Simulation summary

silicon at the Σ19 (331)[1-10] symmetric tilt grain boundary in face-centered cubic copper, solute swapped for a Cu atom 1.8 Å from the plane of the boundary, one per 1.11 nm² of boundary area by r²SCAN (remark: this method missed its lab check) -> impurity segregation energy with respect to the substitutional position in bulk Cu (negative = attractive) -0.15 eV